DFT results

Calculations on a 2D sheet of ordered W0.5Mo0.5VO5 with HSEsol yield an electron affinity (EA) of 5.12 eV.
Calculations on a 2D sheet of HfSSe with DFT-LDA yield an electron affinity (EA) of 5.30 eV.
Calculations on a 2D sheet of Zn2NBr with HSE06@PBE (remark: doubtful) yield an electron affinity (EA) of 3.45 eV.
With revPBE, we obtain for a 2D sheet of MoSe2 (+1% biaxial strain in its plane) an electron affinity (EA) of 4.12 eV.
With rev-vdW-DF2, we obtain for a 2D sheet of BiAs2SbSe3Te3 (remark: doubtful) an electron affinity (EA) of 4.75 eV.
Calculations on a sheet of SnS with GGA-PBE yield an electron affinity (EA) of 3.15 eV.
With DFT-LDA, we obtain for a 2D sheet of TiZrSeS3O2 (+2% biaxial strain in its plane) (remark: doubtful) an electron affinity (EA) of 4.79 eV.
With WC, we obtain for a 2D sheet of SnSSe (remark: doubtful) an electron affinity (EA) of 5.22 eV.